Calculations on In5GaAl2N2P6 (Cm, #8) with DFT-PBEsol yield an energy of mixing ΔE_mix (reference states: Ga3AlNP3 and In3AlNP3, both in space group R3m) of -22.71 meV/atom. Calculations on In2GaAlNP3 (Cm) with PET-OMAD-S (machine-learned potential) yield an energy of mixing ΔE_mix (reference states: Ga3AlNP3 and In3AlNP3, both in space group R3m) of -43.52 meV/atom.